Relaxed structures from a DFT study of these cases:
- tetrakis(dimethylamido)hafnium adsorbed on a full inhibitor layer of CF3C2H4SH (bound by CF3C2H4SH + OH* → C3H4SF3* + H2O; 3.3 per nm²) on amorphous HfO2 with 6.7 OH per nm²
- the reaction Hf(NMe2)4 → HfC8H24N4(H)* (in which the surface's O-H bond parts, with what it took from the surface in brackets; Hf(NMe2)4 = tetrakis(dimethylamido)hafnium) at a full inhibitor layer of CF3C2H4SH (bound by CF3C2H4SH + OH* → C3H4SF3* + H2O; 3.3 per nm²) on amorphous HfO2 with 6.7 OH per nm²
- the reaction O-H* + Hf(NMe2)4 → O-Hf(NMe2)3* + HNMe2 (Hf(NMe2)4 = tetrakis(dimethylamido)hafnium) at a full inhibitor layer of CF3C2H4SH (bound by CF3C2H4SH + OH* → C3H4SF3* + H2O; 3.3 per nm²) on amorphous HfO2 with 6.7 OH per nm²
- the reaction [C3H4F3S]* + Hf(NMe2)4 → NMe2* + [C3H4F3S]Hf(NMe2)3 (Hf(NMe2)4 = tetrakis(dimethylamido)hafnium) at a full inhibitor layer of CF3C2H4SH (bound by CF3C2H4SH + OH* → C3H4SF3* + H2O; 3.3 per nm²) on amorphous HfO2 with 6.7 OH per nm²
- tetrakis(dimethylamido)hafnium adsorbed on a full inhibitor layer of CF3C2H4SH (bound by CF3C2H4SH + OH* → C3H4SF3* + H2O; 3.3 per nm²), less one molecule per cell, on amorphous HfO2 with 6.7 OH per nm²
- the reaction O-H* + Hf(NMe2)4 → O-Hf(NMe2)3* + HNMe2 (Hf(NMe2)4 = tetrakis(dimethylamido)hafnium) at a full inhibitor layer of CF3C2H4SH (bound by CF3C2H4SH + OH* → C3H4SF3* + H2O; 3.3 per nm²), less one molecule per cell, on amorphous HfO2 with 6.7 OH per nm²
- the reaction [C3H4F3S]* + Hf(NMe2)4 → NMe2* + [C3H4F3S]Hf(NMe2)3* (Hf(NMe2)4 = tetrakis(dimethylamido)hafnium) at a full inhibitor layer of CF3C2H4SH (bound by CF3C2H4SH + OH* → C3H4SF3* + H2O; 3.3 per nm²), less one molecule per cell, on amorphous HfO2 with 6.7 OH per nm²
- the reaction Hf(NMe2)4 → HfC8H24N4(H)* (in which the surface's O-H bond parts, with what it took from the surface in brackets; Hf(NMe2)4 = tetrakis(dimethylamido)hafnium) at a full inhibitor layer of CF3C2H4SH (bound by CF3C2H4SH + OH* → C3H4SF3* + H2O; 3.3 per nm²), less one molecule per cell, on amorphous HfO2 with 6.7 OH per nm²

They can include metastable forms and reference structures, such as a clean host or a free molecule. Learned potentials proposed many of the starting structures, and made any amorphous part.

A slab (C17F9H47Hf29N4O60S3), relaxed in r2SCAN+rVV10 with the first 49 atoms held:
169
Lattice="11.0452 0 0 -0.3012 10.8186 0 0 0 32.5" pbc="T T F"
H 3.936 6.808 6
O 4.147 7.473 6.655
H 0.503 1.544 7.021
H 2.618 3.776 7.005
O 1.034 0.885 7.479
O 1.971 3.436 7.627
H 6.892 8.544 7.691
O 1.544 9.102 7.869
O 9.528 8.735 8.066
Hf 3.057 7.979 8.209
H 4.377 10.627 8.22
O 2.018 6.307 8.3
O 4.565 9.685 8.312
O 6.901 8.257 8.61
Hf -0.088 9.996 8.559
O 10.165 4.413 8.75
Hf 2.333 1.742 8.914
O 4.261 1.958 8.916
Hf 1.026 4.792 8.981
H 6.879 6.044 8.958
O 9.872 0.572 9.287
O 6.962 5.309 9.578
O 7.571 2.533 9.751
Hf 8.725 8.243 9.782
O 1.72 0.124 9.932
Hf 5.617 9.168 10.042
O 1.548 3.061 10.13
Hf 8.717 4.309 10.109
O 3.958 7.954 10.117
Hf 5.618 2.347 10.356
O 9.403 6.454 10.389
O 10.53 9.066 10.431
O 5.564 0.263 10.567
Hf 8.797 1.012 10.78
O 7.66 9.826 10.836
O 0.983 5.385 10.872
O 5.046 4.194 10.951
O 6.887 7.56 10.973
O 9.74 2.813 11.216
Hf 6.206 5.764 11.69
O 1.466 8.172 11.661
Hf 0.733 10.249 11.7
Hf -0.152 6.857 11.828
Hf 0.517 3.438 11.92
O 7.726 4.499 11.956
O 4.279 2.079 12.061
O 6.846 1.814 12.203
Hf 3.387 7.977 12.179
O 5.192 9.052 12.168
O 9.968 0.19 12.259
O 1.008 1.499 12.354
O 4.173 6.149 12.351
O 10.275 5.032 12.594
O 2.797 10.183 12.592
Hf 5.136 0.32 12.687
Hf 7.375 8.715 12.741
Hf 4.012 3.969 12.789
O 9.384 8.108 12.807
O 2.034 4.163 13.2
O 6.796 6.873 13.416
O 6.667 10.449 13.544
Hf 7.362 3.185 13.597
O 5.766 4.398 13.595
O 0.414 9.88 13.702
O 0.385 6.846 13.913
Hf 10.781 1.068 13.989
O -0.029 3.139 14.239
O 8.834 1.79 14.282
O 3.041 8.06 14.263
O 3.779 2.807 14.528
O 4.412 0.16 14.643
Hf 10.275 5.126 14.572
Hf 2.215 10.073 14.728
O 8.272 4.742 14.793
Hf 10.142 8.591 14.756
O 7.878 8.689 14.938
O 1.57 1.14 15.039
O 6.43 1.927 15.016
Hf 7.898 0.26 15.153
Hf 1.918 3.318 15.164
Hf 7.476 6.643 15.27
O 9.571 10.524 15.346
Hf 1.919 6.794 15.409
H 4.941 7.494 15.402
O 3.297 5.233 15.575
O 9.497 6.815 15.612
O 0.913 8.598 15.828
O 0.796 5.022 15.851
Hf 4.595 1.742 15.981
O 5.526 7.023 16.021
O 2.809 2.558 16.908
O 5.246 3.586 16.937
H 8.321 3.717 16.899
H 6.205 3.541 16.996
Hf 4.441 5.542 17.219
O 2.919 7.125 17.205
S 3.195 10.375 17.186
F 10.684 2.698 17.295
S 6.889 0.861 17.403
H 3.038 8.054 17.467
H 2.938 3.245 17.628
H 10.159 5.263 17.715
H 1.46 0.629 17.848
S 7.239 5.683 17.766
C 8.274 4.188 17.883
H 1.198 9.73 18.289
C 1.772 10.659 18.285
C 9.663 4.554 18.381
H 6.129 8.01 18.372
C 10.529 3.337 18.486
O 3.213 4.531 18.455
H 7.786 3.517 18.591
H 4.566 8.705 18.747
H 7.069 9.69 18.662
H 2.389 4.909 18.767
H 8.585 7.882 18.761
F 0.718 3.633 18.934
C 6.734 10.689 18.914
C 5.327 8.005 19.111
F 10.026 2.429 19.338
N 4.804 6.651 19.303
H 5.727 10.626 19.329
H 9.593 5.001 19.376
H 10.112 7.273 19.394
H 2.752 7.16 19.585
C 2.542 0.217 19.689
H 9.029 0.282 19.651
H 5.906 2.38 19.721
C 9.15 7.728 19.682
H 2.728 1.291 19.764
C 7.994 0.505 19.906
H 7.882 1.585 19.917
H 4.83 3.748 19.908
H 3.167 10.517 19.948
H 5.709 8.439 20.055
H 9.392 8.706 20.118
C 3.603 6.77 20.156
C 5.61 3.174 20.422
F 0.32 0.352 20.518
Hf 6.565 6.023 20.519
H 3.327 5.798 20.563
N 8.424 6.894 20.619
C 1.245 10.654 20.748
N 6.708 4.034 20.823
F 1.086 9.312 20.824
H 3.787 7.446 20.998
C 7.748 0.017 21.303
H 5.149 2.687 21.293
H 8.38 2.829 21.402
F 7.497 9.489 21.369
H 10.146 6.213 21.664
F 6.525 0.37 21.763
C 7.6 3.474 21.82
C 9.208 6.763 21.84
F 1.93 0.253 21.967
F 8.652 0.484 22.179
H 9.482 7.75 22.238
H 4.592 4.754 22.31
H 8.116 4.273 22.356
N 5.853 6.45 22.389
H 7.044 2.887 22.561
H 8.648 6.241 22.617
C 4.847 5.582 22.975
H 7.029 8.089 22.978
H 3.917 6.128 23.195
C 6.17 7.518 23.314
H 5.327 8.215 23.443
H 5.2 5.149 23.922
H 6.401 7.112 24.311

A slab (C8F6H25Hf28NO60S2), relaxed in r2SCAN+rVV10 with the first 49 atoms held:
130
Lattice="11.0452 0 0 -0.3012 10.8186 0 0 0 32.5" pbc="T T F"
H 3.936 6.808 6
O 4.147 7.473 6.655
H 0.503 1.544 7.021
H 2.618 3.776 7.005
O 1.034 0.885 7.479
O 1.971 3.436 7.627
H 6.892 8.544 7.691
O 1.544 9.102 7.869
O 9.528 8.735 8.066
Hf 3.057 7.979 8.209
H 4.377 10.627 8.22
O 2.018 6.307 8.3
O 4.565 9.685 8.312
O 6.901 8.257 8.61
Hf -0.088 9.996 8.559
O 10.165 4.413 8.75
Hf 2.333 1.742 8.914
O 4.261 1.958 8.916
Hf 1.026 4.792 8.981
H 6.879 6.044 8.958
O 9.872 0.572 9.287
O 6.962 5.309 9.578
O 7.571 2.533 9.751
Hf 8.725 8.243 9.782
O 1.72 0.124 9.932
Hf 5.617 9.168 10.042
O 1.548 3.061 10.13
Hf 8.717 4.309 10.109
O 3.958 7.954 10.117
Hf 5.618 2.347 10.356
O 9.403 6.454 10.389
O 10.53 9.066 10.431
O 5.564 0.263 10.567
Hf 8.797 1.012 10.78
O 7.66 9.826 10.836
O 0.983 5.385 10.872
O 5.046 4.194 10.951
O 6.887 7.56 10.973
O 9.74 2.813 11.216
Hf 6.206 5.764 11.69
O 1.466 8.172 11.661
Hf 0.733 10.249 11.7
Hf -0.152 6.857 11.828
Hf 0.517 3.438 11.92
O 7.726 4.499 11.956
O 4.279 2.079 12.061
O 6.846 1.814 12.203
Hf 3.387 7.977 12.179
O 5.192 9.052 12.168
O 9.96 0.187 12.263
O 1 1.496 12.35
O 4.196 6.158 12.378
O 10.281 5.035 12.61
O 2.804 10.186 12.583
Hf 5.124 0.315 12.685
Hf 7.39 8.738 12.725
Hf 4.025 3.96 12.799
O 9.392 8.114 12.807
O 2.046 4.144 13.174
O 6.842 6.874 13.382
O 6.669 10.459 13.533
Hf 7.372 3.178 13.604
O 5.782 4.404 13.593
O 0.422 9.887 13.707
O 0.389 6.846 13.928
Hf 10.784 1.071 13.994
O -0.021 3.145 14.248
O 8.839 1.796 14.289
O 2.996 8.06 14.25
O 3.806 2.799 14.539
O 4.417 0.156 14.646
Hf 10.282 5.132 14.598
Hf 2.226 10.071 14.735
O 8.271 4.739 14.831
Hf 10.149 8.599 14.763
O 7.863 8.688 14.921
O 1.58 1.155 15.034
O 6.452 1.925 15.044
H 4.984 6.598 15.047
Hf 1.935 3.351 15.144
Hf 7.875 0.262 15.154
Hf 7.49 6.64 15.204
O 9.562 10.525 15.343
Hf 1.912 6.811 15.441
O 3.264 5.221 15.492
O 9.5 6.827 15.625
O 5.537 6.599 15.848
O 0.905 8.61 15.844
O 0.792 5.02 15.867
Hf 4.612 1.724 16
O 2.824 2.645 16.913
O 5.299 3.522 17
H 6.246 3.524 17.173
O 2.964 7.091 17.248
S 3.071 10.425 17.237
Hf 4.346 5.417 17.258
S 6.745 0.555 17.426
H 1.289 0.747 17.376
H 7.122 7.44 17.398
H 7.964 5.816 17.488
H 3.059 7.986 17.61
H 2.874 3.228 17.711
C 1.794 0.049 18.04
C 7.272 6.528 18.006
H 5.62 9.174 17.959
H 0.905 9.952 18.1
N 6.026 5.94 18.391
C 6.253 9.896 18.478
H 7.242 9.466 18.635
O 3.173 4.582 18.661
H 7.866 6.879 18.86
H 2.389 4.956 19.066
F 0.266 2.267 19.152
C 1.998 0.672 19.411
H 2.718 1.493 19.367
H 6.968 4.358 19.469
H 5.011 0.041 19.635
C 6.22 5.156 19.611
C 5.627 10.293 19.806
C 0.712 1.257 19.933
H 5.286 4.684 19.915
F 10.763 0.344 19.987
F 4.325 8.325 20.031
H 2.051 10.759 20.141
H 6.611 0.091 20.392
H 6.567 5.787 20.438
C 5.26 9.092 20.633
F 6.326 8.296 20.87
F 0.856 1.758 21.174
F 4.759 9.45 21.829

A molecule (C9F3H22HfN3S), relaxed in r2SCAN+rVV10:
39
C9F3H22HfN3S
F -2.194 -1.06 -4.656
C -2.486 -0.464 -3.483
F -3.659 0.181 -3.649
F -2.708 -1.451 -2.586
C -1.384 0.458 -3.04
C -1.693 1.138 -1.715
S -0.298 2.205 -1.168
H -1.226 1.197 -3.827
H -0.477 -0.141 -2.95
H -1.929 0.377 -0.961
H -2.575 1.774 -1.798
Hf 0.41 0.502 0.439
C 1.755 -1.223 -1.629
N 0.75 -1.212 -0.584
C 0.135 -2.512 -0.41
H 1.343 -1.588 -2.581
H 2.141 -0.214 -1.812
H 2.607 -1.869 -1.374
H -0.612 -2.478 0.386
H 0.877 -3.28 -0.149
H -0.37 -2.842 -1.328
C 3.474 0.856 0.991
N 2.101 1.14 1.35
C 2.021 1.906 2.581
H 3.525 0.263 0.076
H 3.988 0.291 1.783
H 4.044 1.78 0.825
H 2.489 1.371 3.421
H 2.529 2.874 2.483
H 0.98 2.104 2.849
C -0.596 -0.697 2.884
N -1.029 0.185 1.815
C -2.36 0.707 2.027
H -1.237 -1.586 2.966
H 0.428 -1.053 2.704
H -0.596 -0.191 3.86
H -2.636 1.386 1.22
H -3.107 -0.098 2.07
H -2.427 1.265 2.972
